SrMg₂PAs [No. 156]; r²SCAN; crystal density 3.340 g/cc; average nearest-neighbour interatomic distance 2.736 Å; cell parameter a 4.352 Å; cell parameter along the c axis 7.339 Å; mean Sr-site bond distance (CN = 6) 3.176 Å
Hf2RhAg3 [P4mm]; MACE-MPA-0 (machine-learned potential); volume per atom 18.2 A^3/atom
HfTi₃Si₂C₆ [No. 156]; LDA (remark: doubtful); electron effective mass m* 0.66 m_e
ScNb₂Mn₃ [No. 123]; MACE-MPA-0 (machine-learned potential) (remark: without LO-TO splitting); highest phonon wavenumber at q = 0 (without LO–TO splitting) 231 cm^-1